NaH5P2O6 (Cc)
functional: r²SCAN
incompressibility: 31 GPa

La4BiTe3 (I4/mmm)
functional: r2SCAN+rVV10
incompressibility: 59 GPa

Tl2NiMn2O6 (R-3)
functional: r2SCAN+U
incompressibility: 30 GPa

Pd3CuH2 (Cmmm)
functional: r²SCAN
incompressibility: 164 GPa